crystal & space group & system & method & remark & result \\
\hline
Mg3WO6 & R-3, #148 & tungsten self-interstitial & HSE06 & further charges may be stable & transition level above valence band (+6/+4) 2.25 eV; transition level below conduction band (+6/+4) 2.56 eV; transition level above valence band (+4/+2) 2.90 eV; transition level below conduction band (+4/+2) 1.90 eV; transition level above valence band (+2/+1) 3.53 eV; transition level below conduction band (+2/+1) 1.28 eV \\
rutile GeO2 & P42/mnm, #136 & (1 1 0) facet, top layer O, then Ge2O2 & r²SCAN & - & filled surface states above valence top 0.28 eV; tensile surface stress averaged over directions 1.4 N/m \\
c-BP & - & vacancy on the phosphorus sublattice & r2SCAN with HSE06 band edges & further charges may be stable & transition level above valence band (+1/-1) 0.88 eV; transition level below conduction band (+1/-1) 1.08 eV; transition level above valence band (-1/-2) 1.49 eV; transition level below conduction band (-1/-2) 0.47 eV \\
Nd7S6Cl9 & P2/c, #13 & (0 1 0) facet, top layer 2 Cl, then 2 Cl and 2 Cl, from the bulk band edges & r2SCAN+rVV10 & 4f levels left out & ionization energy 6.21 eV \\
monoclinic ZrO2 & P21/c & Sc on Zr's site next to interstitial H & HSE06 & the host may rearrange around Sc_Zr(+1) & binding energy (positive if they attract) (Fermi level at the host's own trapped hole's level) 0.08 eV \\
Ge2Sb2S5 & P-3m1, #164 & (01-13) facet, top layer S, then S & r2SCAN+rVV10 & - & work function 5.57 eV \\
Pt3In2 & P63/mmc, #194 & (10-10) facet, top layer a half-occupied layer of In, then 4 Pt & r²SCAN & - & work function 4.82 eV \\
La2Ni2In & Pbam, #55 & (1 1 0) facet, top layer In, then Ni & r²SCAN & - & outer atoms move out from slab middle (In) -0.04 Å \\
Ba2O & P4/nmm & (101) surface, ending in Ba over O & r2SCAN+rVV10 & - & tensile surface stress averaged over directions 0.6 N/m \\
Ba3Au2In4 & C2/m & (001) surface, ending in Ba over In & r²SCAN & - & outer atoms move out from slab middle (Ba) 0.04 Å \\
CaF2 & Fm-3m & interstitial H next to interstitial H & HSE06 & - & binding energy (positive if they attract) (Fermi level at the host's own trapped hole's level) -0.45 eV; binding energy (positive if they attract) (Fermi level at mid-gap) 1.11 eV; binding energy (positive if they attract) (Fermi level at the conduction band's bottom) -0.15 eV; binding energy (positive if they attract) (between neutral defects) 4.44 eV \\
Pb0.743Ba0.257Te & Fm-3m, #225 & random-alloy phase & r2SCAN+rVV10 & - & mixing energy 23.6 meV/atom; interaction parameter 0.247 eV per shared site; density 7.21 g/cm³; volume above Vegard's law 0.3 % \\
MoOF & C2/m & - & r2SCAN+U+rVV10 & - & exfoliation energy 26.5 meV/Å²; exfoliation energy 86 meV/atom; exfoliation energy from a better stacking 31.5 meV/Å²; layer ionisation energy 5.56 eV \\
benitoite-type BaSnSi3O9 & - & chromium-on-tin substitution & r2SCAN with HSE06 band edges & - & unpaired electrons (charge +2) 0.00; unpaired electrons (charge +1) 1; unpaired electrons (charge 0) 2; unpaired electrons (charge -1) 3 \\
Gd11Y5O24 & C2 & (110) surface, ending in YO3 over 2 Gd, from the bulk band edges & r²SCAN & - & ionization energy 4.81 eV \\
NaIO2F2 & Cmcm, #63 & (0 1 0) facet, top layer 2 O, then IF2, from the bulk band edges & r²SCAN & - & ionization energy 8.28 eV \\